Task: estimate the r²SCAN on r²SCAN+rVV10 geometries result for the reaction Sr-O + HF → Sr-F + H-O of one molecule with one Sr-O bond in a-SrTiO$_{3}$ (minimum over the sampled bonds of this type) (remark: the same calculation in r2SCAN+rVV10 missed its lab check on reaction energies; a learned potential made the glass; the search is unsure in glasses with a metal; the attacked bond doesn't fully break).
Answer: ΔE$_{r}$ with respect to the isolated gas molecule and the empty glass host (exothermic if < 0) -2.01 eV

Task: estimate the RPBE//rev-vdW-DF2 result for CH$_{3}$OH* → CH$_{3}$O* + H* on Ir(211) at a MeCp precoverage of 1.6 nm⁻² (lateral cell area: 1.82 nm²).
Answer: reaction barrier measured from the adsorbed reactant 0.45 eV and activation energy of the reverse reaction from the separately adsorbed products 1.12 eV

Task: estimate the r²SCAN on HSE06 geometries result for O-site N neighboring O-site N (NO–NO) in hexagonal La$_{2}$O$_{3}$ (charge -1, spin 1/2, on the O site with 6 La at a mean 2.73 Å and the O site with 4 La at a mean 2.39 Å, about Cs symmetry, nucleus: La with 2 N at 2.34 to 2.78 Å and 5 O at 2.37 to 2.83 Å, 2.78 Å from the atom with the most spin, mean of 2 alike) (remark: this charge is never the stable one; the isotropic part lacks core polarization).
Answer: A$_{iso}$(¹³⁹La) -0.61 MHz and anisotropic HF constant b of ¹³⁹La (defined by A∥ = a + 2b) 9.58 MHz

Q: What does HSE06 give for an In vacancy defect neighboring Ga-site Sn (VIn–SnGa) in ZnGaInO$_{4}$ [#10] (ordered cation arrangement, at the In site with 6 O nearest neighbours, mean distance 2.19 Å, net magnetization 1 μB in charge state -1 and 0 μB in charge state -2) (remark: the same atoms are lower as another defect; from an extrapolated curve; such values missed their lab check)?
A: The Franck–Condon energy E$_{FC}$ in final charge state -1, from the ground-state geometry of initial charge state -2 is 1.02 eV and the Huang–Rhys S of the final charge state -1 after a vertical transition at the geometry of charge state -2 is 32.

Task: estimate the LAK + Landauer transport result for the W-decorated Σ7(321)/[$\bar{1}$11] STGB in fcc-Cu (substituted for Cu, areal solute concentration 1.05 atoms/nm²) (remark: the same calculation in r2SCAN missed its lab check on pure metals' clean boundaries; may not be converged).
Answer: ΔRA relative to the clean boundary 0.242 fΩ m², resistance-area product 0.405 fΩ m², average probability of electron reflection 31.6 % and areal Landauer conductance 0.7813 ×10¹⁵ S/m²

Task: estimate the r²SCAN+rVV10 result for the band of the antisymmetric stretch of H bonded to Mo and Si (mixed with the symmetric stretch of H bonded to Mo and Si; the lower in wavenumber of 2 such; one mode per cell) at the reacting site before the step SiH2Cl* → SiH2* + Cl* (earlier: SiH2Cl2 dissociates at its bond to Cl) on pristine Mo(110) (A$_{cell}$ = 1.1 nm²) (remark: such values missed their lab check in r2SCAN+rVV10).
Answer: ω$_{harm}$ 1020 cm⁻¹ and harmonic wavenumber with deuterium substituted for hydrogen 731 cm⁻¹

Q: What does rev-vdW-DF2 on r²SCAN+rVV10 geometries give for the reaction S-S + H2O → S-OH + H-S of one molecule with one S-S bond in a-GeS$_{2}$ (at one typical 2.06 Å bond, attacked S bonded to 1 S and 1 Ge, leaving S bonded to 1 S and 1 Ge at 102° to the bond) (remark: the same calculation in r2SCAN+rVV10 missed its lab check on reaction energies; a learned potential made the glass)?
A: The ΔE$_{r}$ with respect to the isolated gas molecule and the empty glass host (exothermic if < 0) is 0.65 eV.

Task: estimate the RPBE-D3//r²SCAN+rVV10 result for SiF$_{4}$ on a fluorinated bixbyite In$_{2}$O$_{3}$(111) slab with 3.4 F in bridging sites per nm² (coverage 0.56 × 10¹⁴ cm⁻², molecular state) (remark: not checked against measurements; a bond of the surface opens).
Answer: E$_{ads}$ (negative for stable adsorption) -0.13 eV